[DFT (r2SCAN)] NiIrPd2Si8 (space group P2/m, No. 10): Pd–neighbour distance averaged over the 8 closest atoms = 2.478 Å